DFT results

Crystal; System; Functional; Remark; Workfunction [eV]
HfSeTe; atomically thin sheet, 2L, parallel, top-layer Te over bottom-layer Hf; PBE+D3(BJ); doubtful; 4.9
TaS2; atomically thin sheet, bilayer, 180° twist, S on top of S; r²SCAN+rVV10; -; 5.2
PbGeSe2Te; atomically thin sheet, 2L, parallel, top-layer Se over bottom-layer Te; LDA; doubtful; 6.0
ScSbSe2Te; atomically thin sheet, 2L, parallel, top-layer Te over bottom-layer Sb; LDA; doubtful; 4.1
C; atomically thin sheet, bilayer, parallel stacking, C over C; LDA; -; 4.6
FeBr2; atomically thin sheet, bilayer, parallel stacking, Br above subsurface Br; r²SCAN+rVV10; -; 5.3
NbSe2; atomically thin sheet, bilayer, 180° twist, Se on top of Se; r²SCAN; -; 5.7
TiSe2; atomically thin sheet, bilayer, one layer rotated by 180°, Se over deeper-lying Se; rev-vdW-DF2; -; 5.5
CoO2; atomically thin sheet, 2L, parallel, top-layer O over bottom-layer Co; r²SCAN+rVV10; -; 8.1
GeSb2Se4; sheet, two layers, turned 180°, Se over Se; LDA; doubtful; 5.8
SnSeTe; atomically thin sheet, bilayer, one layer rotated by 180°, Te directly above Se; PBE+D3(BJ); doubtful; 5.3
Pt3Se4Te2; atomically thin sheet, bilayer, one layer rotated by 180°, Se directly above Te; optB88-vdW; doubtful; 5.5